- Pd<sub>2</sub>SeS<sub>3</sub> in Pc, neutral selenium monovacancy (V<sub>Se</sub>), 24-atom simulation cell: DFT (LDA) calculated HOMO-LUMO gap 0.000 eV